## Zn2SnO4 (zinc tin oxide) (space group Pbam, No. 55), +1% biaxial strain in the (001) plane
GGA-PBEsol results
electron effective mass m*: 0.16 mₑ
lab value: unstrained Zn2SnO4 (Fd-3m): electron mass = 0.23 m_e

## BaPbSn2O6 (space group P4/mmm), at 15 GPa
TPSS results
electron effective mass m*: 0.29 mₑ

## InAl3P4 (indium aluminum phosphide) (space group R3m, No. 160), +0.75% biaxial strain in the (10-10) plane
WC results
remark: doubtful
electron effective mass m*: 0.34 mₑ

## RbCdF3 (rubidium cadmium fluoride) (space group Pm-3m, No. 221), -1.5% biaxial strain in the (110) plane
r2SCAN meta-GGA results
electron effective mass m*: 0.44 mₑ

## CaBi2SnO6 (space group R-3)
GGA-PBE results
electron effective mass m*: 0.57 mₑ

## TiSiO4 (space group P2, No. 3), +3.6% biaxial strain in the (001) plane
revTPSS results
remark: doubtful
electron effective mass m*: 7.27 mₑ

## InGa6AlN8 (space group Cm), +3% uniaxial strain along [100]
LAK results
electron effective mass m*: 0.20 mₑ

## GeSi3O8 (space group C2), -1% biaxial strain in the (001) plane
GGA-PBE results
electron effective mass m*: 0.61 mₑ